Calculated properties

| Formula | Space group | Functional | Static dielectric constant |
|---|---|---|---|
| Na2C2O4 | P21/c | r2SCAN meta-GGA | 5.2 |